DFT results

| Formula | Space group | Functional | Formation energy per atom [eV/atom] |
|---|---|---|---|
| Ti3PdPtIn3 | P-6 | r2SCAN | -0.5 |
| Ba5Sr2Zn | Pbam | r2SCAN | 0.0 |